First-principles data

* HfO$_{6}$PtSr$_{2}$ (C2/m): r2SCAN+D3(BJ)-ATM mean high-frequency relative permittivity 5.102, isotropically averaged refractive index n(λ → ∞) 2.259
* ε-Bi$_{2}$O$_{3}$: r2SCAN mean high-frequency relative permittivity 5.132, isotropically averaged refractive index n(λ → ∞) 2.265 [experiment: Bi2O3 (P21/c): refractive index 2.48 (at 580 nm)]